Computed values

formula; symmetry; functional; result
V2GaC; R3m; DFT (r2SCAN); "closest V–C contact distance 2.01 angstrom; closest V–Ga contact distance 2.69 angstrom"
Sr3Mg2Zn9; Immm; DFT (r2SCAN); "closest Zn–Zn contact distance 2.67 angstrom; closest Mg–Zn contact distance 2.80 angstrom; closest Sr–Zn contact distance 3.18 angstrom"
Nb6WPd; I4/mmm; DFT (r2SCAN); "closest Nb–Nb contact distance 2.81 angstrom; closest Nb–Pd contact distance 2.81 angstrom; closest Nb–W contact distance 2.81 angstrom"
K2PuHfO6; Fm-3m; DFT (r2SCAN); "closest Pu–O contact distance 2.07 angstrom; closest Hf–O contact distance 2.08 angstrom; closest K–O contact distance 2.93 angstrom"
Co3RhIr2; P21/m; DFT (r2SCAN); "closest Co–Ir contact distance 2.58 angstrom; closest Co–Rh contact distance 2.59 angstrom"
Zn2Se3O8; C2/c; DFT (r2SCAN); "closest Se–O contact distance 1.68 angstrom; closest Zn–O contact distance 2.01 angstrom"
Gd3Mg3CuGa2; P-62m; DFT (r2SCAN); "closest Mg–Cu contact distance 2.80 angstrom; closest Mg–Ga contact distance 2.84 angstrom; closest Gd–Cu contact distance 3.03 angstrom"
Na3MnPu2Te6; C2/m; r2SCAN+rVV10; "closest Mn–Te contact distance 2.94 angstrom; closest Pu–Te contact distance 3.09 angstrom; closest Na–Te contact distance 3.18 angstrom"
FeRu2Ir6; C2/m; DFT (r2SCAN); "closest Ir–Ir contact distance 2.63 angstrom; closest Fe–Ir contact distance 2.67 angstrom; closest Ru–Ir contact distance 2.67 angstrom"
C6H4CuN2O10; C2/c; r2SCAN+rVV10; "closest O–H contact distance 0.97 angstrom; closest O–N contact distance 1.23 angstrom; closest C–O contact distance 1.24 angstrom; closest C–C contact distance 1.40 angstrom; closest Cu–O contact distance 1.97 angstrom"
NaHgScBr6; P-31c; r2SCAN+rVV10; "closest Sc–Br contact distance 2.65 angstrom; closest Hg–Br contact distance 2.81 angstrom; closest Na–Br contact distance 2.95 angstrom"
Ta2Ni3Ge; P63/mmc; DFT (r2SCAN); "closest Ni–Ni contact distance 2.38 angstrom; closest Ni–Ge contact distance 2.41 angstrom; closest Ta–Ni contact distance 2.78 angstrom"
quadruple perovskite BiMn7O12; C2/m; r2SCAN+U; "closest Mn–O contact distance 1.93 angstrom; closest Bi–O contact distance 2.61 angstrom"
Rb2Cu3PaCl12; C2/m; r2SCAN+U+rVV10; "closest Cu–Cl contact distance 2.27 angstrom; closest Pa–Cl contact distance 2.54 angstrom; closest Rb–Cl contact distance 3.26 angstrom"
BaMgMnS3; Cmcm; DFT (r2SCAN); "closest Mn–S contact distance 2.35 angstrom; closest Mg–S contact distance 2.62 angstrom; closest Ba–S contact distance 3.21 angstrom"
Mg2NiIr3Si4; P-4m2; DFT (r2SCAN); "closest Ir–Si contact distance 2.35 angstrom; closest Ni–Si contact distance 2.35 angstrom; closest Mg–Si contact distance 2.93 angstrom"